Simulation summary

crystal & case & theory & remark & result \\
\hline
(101) surface of α-cristobalite SiO2 with 4.9 Q³ silanols/nm² & band of the symmetric C-H stretch of CH2 bonded to C and N (mixed with the symmetric C-H stretch of CH3 bonded to N; the lower in wavenumber of 2 such; one mode per cell) at the reacting site after the step O-H* + Hf(NEtMe)4 → O-Hf(NEtMe)3* + HNEtMe, slab model with a cell area of 1.6 nm² & rev-vdW-DF2 & the product may have lower forms & mean length of the stretching bonds 1.114 Å \\
2×1-reconstructed (100) face of silicon with one hydrogen atom chemisorbed on every dimer atom & band of the Si-H stretch of SiH bonded to three Si (4 modes per cell) at the reacting site after the step Si-H* + Ru(EtCp)(dmpd) → Si-Ru(EtCp)* + Hdmpd (dmpd = 2,4-dimethylpentadienyl), slab model with a cell area of 1.2 nm² & rev-vdW-DF2 & the product may have lower forms & mean length of the stretching bonds 1.509 Å \\
β-Si3N4(0001) with 6.0 NH2/nm² and 6.0 NH/nm² & band of the symmetric C-H stretch of CH3 bonded to N (mixed with the C-H stretch of CH2 bonded to C and N; one mode per cell) at the reacting site before the step N-Hf(NH2)(NEtMe)2* + NH3 → N-Hf(NH2)2(NEtMe)* + HNEtMe (earlier: Hf(NEtMe)4 binds at N-H and loses NEtMe as HNEtMe, then NH3 replaces the grafted group's NEtMe with NH2, releasing HNEtMe), slab model with a cell area of 1.5 nm² & r²SCAN+rVV10 & - & mean length of the stretching bonds 1.103 Å; Cartesian force constant between the bond's two atoms (along the bond) 26.7 eV/Å²; share of the named motion in the band 55 % \\
amorphous InGaZnO4 surface with 6.9 OH groups per nm² & band of the Ga-O stretch of O bonded to Ga and Si (one mode per cell) at the reacting site after the step O-SiH2(NEt2)* + H2O → O-SiH2(OH)* + HNEt2 (earlier: SiH2(NEt2)2 binds at O-H and loses NEt2 as HNEt2), slab model with a cell area of 1.2 nm² & DFT-PBEsol & one small patch, and a learned potential made the glass; the product may have lower forms & mean length of the stretching bonds 1.799 Å \\
α-Al2O3(0001) (hydroxylated, bridging OH: 15.3 nm⁻²) & band of the O-H stretch of hydrogen-bonded OH bonded to two Al (the lower in wavenumber of 2 such; one mode per cell) at the reacting site before the step O-SiMe3* + AlMe3 → O-AlMe2* + SiMe4 (earlier: SiMe3(NMe2) binds at O-H and loses NMe2 as HNMe2), slab model with a cell area of 1.4 nm² & DFT-PBEsol & - & mean length of the stretching bonds 0.987 Å \\
Ru(0001), with a quarter layer of O in hcp hollows (2×2) & band of the C-H stretch of CH bonded to two C and Ru (10 modes per cell) at the reacting site after the step RuCp2 → Ru(C5H5)* + C5H5*, 1.0 nm² cell & DFT-PBEsol & the product may have lower forms & mean length of the stretching bonds 1.093 Å \\
uncovered (110) face of tungsten & band of the symmetric W-C stretch of C bonded to O, Ru and three W (mixed with the Ru-C stretch of C bonded to O, Ru and three W; one mode per cell) at the reacting site after the step Ru(dmbd)(CO)3 → Ru(dmbd)(CO)2* + CO* (dmbd = 2,3-dimethylbutadiene), slab model with a cell area of 1.1 nm² & DFT-PBEsol & the product may have lower forms & mean length of the stretching bonds 2.165 Å \\
uncovered (111) face of iridium & band of the symmetric C-H stretch of CH3 bonded to N (5 modes per cell) at the reacting site after the step Hf(NMe2)4 → Hf(NMe2)3* + NMe2*, slab model with a cell area of 1.0 nm² & rev-vdW-DF2 & the product may have lower forms & mean length of the stretching bonds 1.111 Å \\
hydroxylated m-HfO2(-111) with 2.3 terminal and 2.3 bridging OH groups per nm² & band of the antisymmetric Hf-O stretch of O bonded to three Hf and Ti (mixed with the Hf-O stretch of O bonded to Hf and Ti; Ti-O stretch of O bonded to three Hf and Ti; one mode per cell) at the reacting site after the step O-H* + TiCl4 → O-TiCl3* + HCl, slab model with a cell area of 1.3 nm² & DFT-PBEsol & the product may have lower forms & mean length of the stretching bonds 2.264 Å \\